Task: estimate the HSE06 result for a silicon vacancy near the interface of HfO2/SiO2 on the (001) surface of Si (on the Si side, 7.2 Å from interface 1 (SiO2 on the top (001) face of Si), site with 4 Si nearest neighbors) (remark: one site in one model; a nearby site is lower; a lower state of another sort isn't counted; this method missed its lab check).
Answer: transition level above valence band of Si (+1/0) 0.23 eV, transition level below conduction band of Si (+1/0) 0.90 eV, transition level above valence band of amorphous SiO2 (+1/0) 4.20 eV, transition level below conduction band of amorphous SiO2 (+1/0) 3.27 eV, transition level above valence band of amorphous HfO2 (+1/0) 3.44 eV and transition level below conduction band of amorphous HfO2 (+1/0) 2.11 eV

Task: estimate the r2SCAN result for V_Si with 4 H atoms added, near the interface of HfO2 on Si(001) (top interface HfO2/Si(001), no. 1, 3.1 Å on the Si side) (remark: one site in one model; its depth differs with its charge; the same calculation in HSE06 missed its lab check).
Answer: transition level above valence band of Si (+2/+1) 0.08 eV and transition level above valence band of Si (+1/0) 0.21 eV

Task: estimate the HISS result for V_O near the interfaces of a Hf0.5Zr0.5O2/SiO2 bilayer on Si(001) (2.7 Å into the amorphous Hf0.5Zr0.5O2 from interface 2, the first interface of SiO2 with Hf0.5Zr0.5O2, at a site bonded to 1 Hf + 2 Zr) (remark: one site in one model; includes a wider rearrangement of the stack; not converged with the cell's size; a lower structure may be missing; the same calculation in HSE06 missed its lab check).
Answer: transition level above valence band of Si (+2/0) 1.04 eV

Q: What does HSE06 give for V_Si near the Si3N4/Si(111) interface (site with 4 bonded Si neighbours, 3.7 Å into Si from interface 1) (remark: one site in one model; a metastable level; the defect moves or rebonds away from this site; this method missed its lab check)?
A: The transition level above valence band of Si (+2/+1) is 0.17 eV, the transition level below conduction band of Si (+2/+1) is 0.96 eV, the transition level above valence band of amorphous Si3N4 (+2/+1) is 1.64 eV and the transition level below conduction band of amorphous Si3N4 (+2/+1) is 2.81 eV.